{"formula": "LuY₇O₁₂", "sg": "#24", "case": "600 K", "xc": "DFT-r2SCAN", "median mean free path of heat carriers [nm]": 59, "κ-weighted median phonon speed [km s⁻¹]": 3.3, "median τ of heat-carrying phonons [ps]": 15}
{"formula": "CsAs₃O₈", "sg": "#15", "xc": "DFT-r2SCAN", "ε_inf": 3.04, "vibrational part of the static dielectric constant": 5.38, "refraction index": 1.74, "linear birefringence": 0.045, "sub-bandgap reflectance": 0.073, "clamped-ion polarisability [Å³ per formula unit]": 17.1}
{"formula": "3R-WSe₂", "xc": "r²SCAN+rVV10", "energy of the nonpolar reference structure relative to the polar phase [meV/atom]": 272}
{"formula": "Rb₃AuSn₄", "sg": "#59", "xc": "DFT-r2SCAN", "static εr": 13.4}
{"formula": "SrLaMgTaO6", "sg": "Pc", "xc": "DFT-r2SCAN", "square of the largest thickness-shear coupling factor k [%]": 0.3, "maximum e31,f [C/m2]": 0.29, "highest piezoelectric harvester figure of merit [GPa]": 0.4}
{"formula": "MgGaAlTe₃Se", "sg": "#1", "case": "600 K", "xc": "r²SCAN+rVV10", "median mean free path of heat carriers [nm]": 42, "κ-weighted median phonon speed [km s⁻¹]": 1.9, "median τ of heat-carrying phonons [ps]": 20}
{"formula": "LiAuS", "sg": "#70", "case": "300 K", "xc": "DFT-r2SCAN", "frequency ω at which the normalized cumulative κL reaches 50% [cm⁻¹]": 31, "frequency ω at which the normalized cumulative κL reaches 90% [cm⁻¹]": 109}
{"formula": "YGe₃", "sg": "#63", "xc": "DFT-r2SCAN", "Y-projected mean phonon frequency [cm⁻¹]": 151, "Ge-projected mean phonon frequency [cm⁻¹]": 140}
{"formula": "K₂Co(SeO₄)₂·2H₂O", "sg": "#2", "xc": "r²SCAN+U and HSE06", "static εr": 5.9}
{"formula": "GeB4O7", "sg": "Pmn21", "xc": "DFT-r2SCAN", "remark": "signs depend on the cell's orientation", "Pockels coefficient r42 [pm/V]": 3.73, "Pockels coefficient r33 [pm/V]": 2.97, "Pockels coefficient r51 [pm/V]": 2.59, "Pockels coefficient r13 [pm/V]": 2.53, "Pockels coefficient r23 [pm/V]": 2.44}
{"formula": "RbNa₂AuO₂", "sg": "#58", "xc": "DFT-r2SCAN", "average on-site force constant of Rb [N/m]": 39, "average on-site force constant of Na [N/m]": 60, "average on-site force constant of Au [N/m]": 211, "average on-site force constant of O [N/m]": 144}
{"formula": "MgMnTi(PO4)3", "sg": "Cc", "xc": "PBEsol+U", "remark": "signs depend on the cell's orientation", "piezoelectric strain tensor component d11 [pC/N]": -0.6, "piezoelectric strain tensor component d12 [pC/N]": -0.7, "piezoelectric strain tensor component d13 [pC/N]": -0.1, "piezoelectric strain tensor component d15 [pC/N]": 3.7, "piezoelectric strain tensor component d24 [pC/N]": 2.2, "piezoelectric strain tensor component d26 [pC/N]": -2.9}
{"formula": "Ba₃V₂S₈", "sg": "#166", "xc": "r²SCAN with spin–orbit coupling", "σa/τ (undoped, 900 K) [×10¹⁸ per Ω m s]": 0.0020, "intrinsic electrical conductivity in the c direction divided by the relaxation time at 900 K [×10¹⁸ per Ω m s]": 0.0010}
{"formula": "gamma-InSe", "case": "hole carriers", "xc": "r²SCAN with spin–orbit coupling", "remark": "The undoped crystal's own electrons and holes change the coefficient by 10 μV/K or more up to 10¹⁸ per cm³ at 900 K, and the second set's often at heavier doping and lower temperature too. Those values hang on the gap, and on giving electrons and holes the same relaxation time. r2SCAN usually makes a gap too narrow. HSE06 gives these bands a gap of 1.13 eV", "largest ratio of power factor to scattering time at 300 K [×10¹⁰ W/(m K² s)]": 5.5, "largest ratio of power factor to scattering time at 600 K [×10¹⁰ W/(m K² s)]": 13, "largest ratio of power factor to scattering time at 900 K [×10¹⁰ W/(m K² s)]": 22}
{"formula": "Bi₂OS₂", "sg": "#129", "case": "hole carriers", "xc": "r²SCAN with spin–orbit coupling", "remark": "The undoped crystal's own electrons and holes change the coefficient by 10 μV/K or more up to 10¹⁸ per cm³ at 600 K and up to 10¹⁹ at 900 K, and the second set's often at heavier doping and lower temperature too. Those values, of which some even have their sign reversed, hang on the gap, and on giving electrons and holes the same relaxation time. r2SCAN usually makes a gap too narrow. HSE06 gives these bands a gap of 0.64 eV", "absolute Seebeck coefficient S(T = 600 K) at doping level N = 1e+18 cm⁻³ [uV/K]": 262, "absolute Seebeck coefficient S(T = 600 K) at doping level N = 1e+19 cm⁻³ [uV/K]": 346, "absolute Seebeck coefficient S(T = 600 K) at doping level N = 1e+20 cm⁻³ [uV/K]": 156, "absolute Seebeck coefficient S(T = 600 K) at doping level N = 1e+21 cm⁻³ [uV/K]": 44}
{"formula": "Ti₄MoIr₃", "sg": "#139", "xc": "PBEsol with spin–orbit coupling", "ρ(300 K) [μΩ-cm]": 39.0}